First-principles data

CaAgInSe3 (Cm)
functional: TASK
calculated band gap: 1.46 eV

AuAs3O8 (C2/m)
functional: r2SCAN
mean distance to the nearest neighbour: 1.724 Å
lattice constant a: 8.087 Å

Mg6Pd2Cu (P-3m1)
functional: PET-MAD-S 1.6 (machine-learned potential)
remark: without LO-TO splitting
highest zone-center phonon frequency: 319 cm-1

SrCaRh4Sn4 (Cmmm), -1.5% uniaxial strain along [001]
functional: r2SCAN
longest distance from Sn to its first shell of neighbours: 2.959 Å
mean transverse strain: 0.424 %

15R-SiC (R3m), -0.8% uniaxial strain along [11-20]
functional: r2SCAN
remark: without LO-TO splitting
highest zone-center phonon frequency: 949 cm-1
measured: unstrained SiC (15R, R3m): highest zone-centre phonon = 965 cm⁻¹ (Raman)

BaAuSn3 (I4mm)
functional: r²SCAN+rVV10
density of states within about 0.2 eV of the Fermi level: 0.231 states/eV per atom

InAl3P2As2 (P-4m2)
functional: LDA
calculated band gap: 1.19 eV

ScHfNi (P4/nmm)
functional: r²SCAN+rVV10
density of states within about 0.2 eV of the Fermi level: 0.832 states/eV per atom

Rb3LaCl6 (R-3)
functional: r²SCAN+D3(BJ)-ATM
remark: without LO-TO splitting
highest zone-center phonon frequency: 254 cm-1

FeCr2S4 (C2/m), at 3 GPa
functional: r2SCAN
calculated band gap: 0.00 eV

TiRuIrSn (I-4m2)
functional: PBEsol
lowest optical phonon at the zone centre (negative if imaginary): 130.4 cm⁻¹
resistivity from phonons at 300 K (in the basal plane): 90.15 μΩ cm
resistivity from phonons at 300 K (along c): 13.89 μΩ cm
electron-phonon coupling constant λ: 0.556
electrons' mean free path at 300 K: 9.684 nm

BeTe (F-43m), +2.25% shear strain between [110] and [001]
functional: HSE06
calculated smallest direct gap: 4.237 eV
measured: unstrained BeTe (zinc blende, F-43m): smallest direct gap = 4.1 eV (300 K, optical reflection)